Calculated properties

Formula & Space group & Case & Theory & Remark & Result \\
\hline
pristine Si(100) in the p(2×2) buckled-dimer reconstruction after an uptake of 16.9 F atoms nm⁻² & - & recoil ejection of F from the surface, topmost F, bonded to 1 surface Si atom, initial velocity along the outward normal, 1.18 nm² supercell, T = 0 K & r2SCAN molecular dynamics & this method missed its lab check on differences between elements' cohesive energies; may be off, as the trajectory didn't conserve energy well & threshold recoil energy (at which the F leaves as F3Si) 4.32 eV \\
C & Fd-3m & Ge on C's site next to Mg on C's site, charge -1, spin 1/2, about Cs symmetry, nucleus: C with 2 C at 1.44 Å, 1 Mg at 1.81 Å and 1 Ge at 2.01 Å, with the most spin & HSE06 & - & isotropic ¹³C hyperfine coupling a 146 MHz; axial ¹³C hyperfine coupling b (A∥ = a + 2b) 48.4 MHz; net spin on the atom (in its Voronoi cell) 0.409 electrons; net s spin on the atom (in its PAW sphere) 0.028 electrons; net p spin on the atom (in its PAW sphere) 0.267 electrons \\
reaction AlH(CH3)2* → AlH(CH3)* + CH3* on Al-terminated γ-TiAl(110) precovered with 7.3 Br per nm² & - & supercell area of 1.37 nm² & rev-vdW-DF2 & the layer has a lower arrangement that the search missed; the surface itself rearranges; the layer rearranges into a lower form than its reference; may include a further rebuilding of the surface; the barrier may be too low, as DFT didn't follow the whole path & Al-C distance in the transition state (breaking bond) 2.67 Å; magnitude of the transition state's imaginary frequency (rigid slab) 75 cm-1; net Bader charge on the adsorbate in the transition state -0.65 e; zero-point correction to the forward barrier 0.02 eV \\
the reaction N2H4* → NH2NH* + H* on Ir(111) precovered with 2.9 CH2CHCH2 per nm² & - & 1.03 nm² cell & harmonic transition-state theory on optB88-vdW//rev-vdW-DF2 & the same calculation in rev-vdW-DF2 missed its lab check on clean surfaces' barriers; any barrier to entering the layer is left out & log10 of the reaction probability per collision from the gas (300 °C, if the layer doesn't block it) -0.9 \\
thermal ALD of MoSi2 on Si-terminated hexagonal MoSi2(10-11) from Mo(C6H6)2, then Si2Cl6, then H2 & - & doses: 10 Pa for 2 s then 100 Pa for 10 s then 100 Pa for 10 s, with 5 s purges & a mean-field microkinetic model on r2SCAN+rVV10//rev-vdW-DF2 (worse than guessing on published processes) & this model missed its lab check; the model has no sink for the precursor's carbon, so any that stays limits growth; some by-products' volatility is assumed; no growth of MoSi2, with solid C favoured; that may be false, as this functional puts deposition too far uphill & net Mo growth per cycle (400 °C) 0.094 atoms/nm²; net Si growth per cycle (400 °C) 0.10 atoms/nm² \\
near-interface H_i at the GaN(0001)/HfO$_2$ interface & - & in GaN, 0.1 Å from interface 2 on its N face (000$\bar{1}$) facing HfO$_2$, relaxed with 1 N bond(s) at charge +1 and 3 Hf bond(s) at charge -1 & HSE06 & one site in one model; a metastable level; includes a wider rearrangement of the stack; the H stays a proton, with its electrons on the stack's own atoms; not converged with the cell's size; this method missed its lab check; includes rebonding & mass-weighted displacement ΔQ between the charge states (0/-1) 35.5 amu^½ Å \\
a Ge dangling bond (backed by two Ge and one O) near the interface of HfO2 on Ge(001) & - & 0.4 Å into the Ge from interface 2, the lower (001) face of Ge against HfO2, total charge 0, reaction: Ge-H + H2O → Ge-OH + H2 & r2SCAN & one path at one site in one model; an end point may not be fully relaxed; may include a change elsewhere in the stack; the path dips below its start; not checked against measurements & energy of the initial state relative to the neutral passivated site alone and H2O in the gas -0.01 eV \\
wurtzite-structure GaN containing 16.7 at.% magnesium and 16.7 at.% tin relative to total cations & - & 0 GPa, Ga$_{32}$Mg$_8$Sn$_8$N$_{48}$ quasirandom supercell, single configuration & PBEsol & not checked against measurements & lattice constant a 3.265 Å; lattice constant c 5.284 Å \\
hexagonal La$_2$O$_3$ & - & point defect Zr$_{\mathrm{La}}$, charge 0, spin 1/2, about Cs symmetry, nucleus: O with 1 Zr at 2.15 Å and 3 La at 2.32 to 2.37 Å, 2.15 Å from the atom with the most spin & PBEsol on HSE06 geometries & this charge is never the stable one & isotropic ¹⁷O hyperfine coupling a -2.88 MHz; axial ¹⁷O hyperfine coupling b (A∥ = a + 2b) -5.20 MHz; net spin on the atom (in its Voronoi cell) 0.064 electrons \\
BaF2 & Fm-3m & fluorite-type structure, in shear on (001) along [110], other stresses relaxed & r2SCAN & - & strain normal to the plane (at 21% shear strain) 1.2 % \\
bixbyite In$_2$O$_3$ & Ia$\bar{3}$, no. 206 & point defect Tc$_{\mathrm{In}}$, charge +3, spin 1/2, on the In site with 6 O at a mean 2.19 Å, about C2 symmetry, nucleus: In with 6 O at 2.10 to 2.39 Å, 3.92 Å from the atom with the most spin, mean of 2 alike & HSE06 & the sign means little, as η is near 1 & quadrupole coupling eQVzz/h of ¹¹⁵In -180 MHz; field-gradient asymmetry η 0.90 \\
amorphous In-Zn oxide (In:Zn = 1:3) & - & In atom (bonded to 6 O; 3.16 Å from the defect) at interstitial H (charge -1; as H on metal; nearest metals Zn at 1.6 Å, In at 1.9 Å, Zn at 2.7 Å, Zn at 3.0 Å and Zn at 3.1 Å) & HSE06 on r2SCAN geometries & such values missed their lab check, which had only other elements; a learned potential made the glass; usually not the lowest form at this charge; the sign means little, as η is near 1 & quadrupole coupling C_Q of ¹¹⁵In -210 MHz \\
orthorhombic (Pca2_1) Hf$_{0.5}$Zr$_{0.5}$O$_2$(001) ferroelectric capacitor with O-terminated IrO$_2$(100) electrodes at zero bias & - & 8 cation planes thick, ordered alloy, rutile IrO2 strained to fit the film, abrupt single-domain model, polarization counted from cubic fluorite, with 1 O added for each outermost cation at its top interface, polarized away from the top interface & RPBE on r2SCAN+rVV10 geometries & not checked against measurements; the film became distorted at an interface; the reference film became distorted at an interface & shift of the top interface's electron barrier from the stoichiometric interface's 0.26 eV \\
monoclinic ZrO2(010) between TiN(001) electrodes & - & Cl on O's site (2.3 Å into the monoclinic ZrO2(010) from the electrode's outer plane; nearest its centre are Cl at 0.0 Å, Zr at 2.5 Å and Ti at 2.5 Å) in a stack & PBEsol on r2SCAN geometries & atoms' shifts narrowly missed their lab check; one small model of the interface; the stack has a lower, rebuilt form; includes a wider rearrangement of the stack; the stack's own moments are left out & initial-state N 1s binding-energy shift caused by the defect (one atom 3.5 Å from the defect's centre) 0.11 eV; initial-state Zr 3d binding-energy shift caused by the defect (one atom 3.6 Å from the defect's centre) -0.05 eV; initial-state N 1s binding-energy shift caused by the defect (one atom 3.6 Å from the defect's centre) 0.12 eV; initial-state O 1s binding-energy shift caused by the defect (one atom 3.7 Å from the defect's centre) 0.31 eV \\
Co & Fm-3m & in shear on (111) along [1-10], other stresses relaxed & r2SCAN & - & true shear stress (at 12.2% shear strain) 5.00 GPa; true shear stress (at 14% shear strain) 1.13 GPa \\
the reaction RuCl2(CO)3* → RuCl2(CO)2* + CO* on Ru(0001) precovered with 7.9 O per nm² & - & 1.02 nm² cell & harmonic transition-state theory on r2SCAN+rVV10//rev-vdW-DF2 & the same calculation in rev-vdW-DF2 missed its lab check on clean surfaces' barriers; may be too fast, as any rise to the separated fragments isn't counted & log10 of the forward rate constant in s⁻¹ (200 °C) 7.2; log10 of the forward rate constant in s⁻¹ (300 °C) 8.2; log10 of the forward rate constant in s⁻¹ (400 °C) 8.8; log10 of the reaction probability per collision from the gas (300 °C, if the layer doesn't block it) 0.0 \\